Calculated properties

[HSE06 on r2SCAN+rVV10 geometries] isolated slab with 8 metal-atom layers built from bulk ferroelectric Pca21 ZrO₂ in the (011) orientation, [001] polar axis, nitrogen replacing surface oxygen, 1 × (2 N for 3 O) per face per 38 Å² (remark: not checked against measurements; includes the effect of the field from its faces' net charge; the bare film is only metastable): energy change from the bare film (per 3 O replaced by 2 N, taking up NH3 and giving off H2O, negative if favorable) = 3.675 eV
[LDA on r2SCAN+rVV10 geometries] isolated slab with 8 metal-atom layers built from bulk ferroelectric Pca21 Hf₀.₅Zr₀.₅O₂ in the (101) orientation, spontaneous polarization along c, Hf and Zr on alternating atomic planes, 2:1 F-for-O exchange, 3 O replaced per 37 Å² of each surface (remark: not checked against measurements; includes the effect of the field from its faces' net charge; the bare film is only metastable; it may have no barrier to the lower form; only metastable): energy change from the bare film (per O replaced by 2 F, taking up HF and giving off H2O, negative if favorable) = -2.247 eV
[r2SCAN on r2SCAN+rVV10 geometries] isolated slab with 5 metal-atom layers built from bulk ferroelectric Pca21 HfO₂ in the (111) orientation, c as the polar axis, 1×2 slab, 1 O²⁻ removed from the negative side and placed on the positive side in each 90 Å² cell (remark: not checked against measurements): energy change from the bare film (per pair of charges put on the faces, negative if favorable) = -0.841 eV, vacuum level at the polarization's positive face minus that at its negative face = 0.41 eV